Computed values

Calculations on hexagonal RuCo3 (space group P-6m2, no. 187) with Meep, on r2SCAN yield a contrast of the mask's dense lines of 93.3 % and a mask's difference in best focus between two pitches of 11.9 nm.